Simulation summary

formula  case  method  remark  Bader charge of the reacting F atom at the transition state [e]  Bader charge of the reacting C atom at the transition state [e]
fluorinated alpha-Al2O3(0001), 10.2 F/nm²  ligand transfer F* + Al(C2H5)3 → C2H5* + AlF(C2H5)2, which hands C2H5 to a top Al atom (originally bonded to 2 O and 2 F), A = 1.37 nm² per surface cell  r2SCAN+rVV10  the starting site has a lower form  -0.93  -0.77